{"compound": "WTi2O6", "space_group": "P-31m", "method": "HSE06", "maximum local spin moment [μB]": 1.195}